Simulation summary

| Crystal | Space group | Case | Method | Remark | Result |
|---|---|---|---|---|---|
| NiSe2 | I41/amd | (001) surface, 9.7 Å film | r²SCAN | - | mean NN distance 2.345 Å; slab thickness between the outermost nuclei 8.800 Å; minimum distance between any two atoms 2.318 Å |
| PbSn2SSe2 | I4/mmm | (110) surface, 8.9 Å film | LDA | doubtful: it includes the strain energy of another functional's geometry | surface energy 0.4 J/m2 |
| CrIr3 | P63/mmc | neutral Ir-on-Cr antisite, 24-atom cell, Ir-rich | r2SCAN+rVV10 | doubtful: it includes the strain energy of another functional's geometry | defect formation energy 0.3 eV |
| Ru2Ni5Ge2Si2 | P3m1, #156 | - | r²SCAN | - | density of states within about 0.4 eV of the Fermi energy 0.554 states/eV per atom |
| GaAsS3Se | P1, #1 | neutral He_i, 36-atom simulation cell | r²SCAN | - | greatest distance moved by any host atom 0.264 Å |
| Cs2OsCl6 | Fm-3m | neutral Cl vacancy, 36-atom cell, from the pure elements | PET-OMat-S (machine-learned potential) | - | defect formation energy 2.4 eV |
| CrGe2F6 | P-1, #2 | sheet, 2 monolayers | HSE | - | calculated band gap 3.6 eV |
| HfTi2SiO8 | P2/m | neutral O vacancy (next to 2 Hf and 1 Ti), 48-atom cell | AK13 | - | M_tot per cell 2.001 Bohr magnetons; highest spin magnetic moment among all atomic sites 0.410 Bohr magnetons |
| ZrTi3W2Si4 | Amm2, #38 | - | r2SCAN+rVV10 | doubtful: it includes the strain energy of another functional's geometry | formation enthalpy -0.7 eV per atom |
| IrRhCoNi | R3m | (11-20) surface, 5.3 Å film | HSE | - | density of states within about 0.2 eV of the Fermi energy 0.352 states/eV per atom; spin polarisation in the vicinity of the Fermi level -16.39 %; highest spin magnetic moment among all atomic sites 2.223 Bohr magnetons |
| ordered Mg0.5Zn0.5Pd | I4/mmm, #139 | neutral V_Zn, 32-atom simulation cell | r2SCAN+SOC | - | density of states within about 0.4 eV of the Fermi energy 0.243 states/eV per atom |
| Ti3MoC3 | Cmcm, #63 | Si_C (site 2 of 2), substitution level 1/12 | BEEF-vdW | - | density of states within about 0.4 eV of the Fermi energy 0.432 states/eV per atom |
| Rb2CaZn2S4 | C2/m | (010) surface, 5.9 Å film | r²SCAN | - | ionization energy 3.7 eV |
| Sc2O (0 0 1) surface | I4_1/amd, #141 | thickness t = 12.0 Å | HSE12s | - | work function φ 3.2 eV |
| β-zinc molybdate | - | Ti_Zn, substitution level 1/4 | HSE | - | energy of substitution -3.6 eV |
| Y2AgCu4Ga3 | C222, #21 | Sn_Ga (4-fold site), substitution level 1/9 | LDA | - | density of states within about 0.4 eV of the Fermi energy 0.532 states/eV per atom |
| Y5ZrN6 | C2/m | (010) surface, 15.3 Å film | GGA-PBEsol | - | work function φ 2.2 eV |
| Ti2NbMoC4 (11-20) surface | R-3m, #166 | thickness t = 4.6 Å | r²SCAN | - | surface energy 3.4 J/m2 |
| Co6Al5Ge | Cmmm, #65 | - | BEEF-vdW | - | magnetic moment 0.1 Bohr magnetons per atom |
| SrYSe2F (1 0 0) surface | P4/nmm, #129 | thickness t = 4.1 Å | HSE | - | CBM depth below vacuum 3.3 eV |
| Ta7Mo | I4/mmm, #139 | - | HSE | - | calculated band gap 0.0 eV |
| zircon (ZrSiO4) | - | Na_Si, substitution level 1/6 | r2SCAN+D3(BJ)-ATM | - | energy of substitution 12.2 eV |
| Fe6Co | R-3 | - | GGA-PBEsol | without LO-TO splitting | ω_max(Γ) 306 cm⁻¹ |
| Sc3Al3N2O6 | C2/m, #12 | neutral V_Sc (6-fold site), 28-atom simulation cell | GGA-PBEsol | doubtful: the moment doesn't fit the electron count, so bands are partly filled on this k-mesh | M_tot per cell 2.875 Bohr magnetons; highest spin magnetic moment among all atomic sites 0.627 Bohr magnetons |